Calculated properties

According to r2SCAN, CaMgCu₂P₂ (P3̄m1) has a shear modulus of elasticity of 46.9 GPa, a Young's modulus (Y) of 119 GPa, a ν of 0.27, a volumetric mass density of 4.20 g cm⁻³, an incompressibility K of 79.5 GPa and a Ranganathan–Ostoja-Starzewski anisotropy index of 1.6.
At the r2SCAN level, RbSnIO₆ (P6₃22) shows a shear modulus of elasticity of 24.7 GPa, a Young's modulus (Y) of 64.2 GPa, a ν of 0.30, a volumetric mass density of 4.60 g cm⁻³, an incompressibility K of 39.9 GPa and a Ranganathan–Ostoja-Starzewski anisotropy index of 2.5.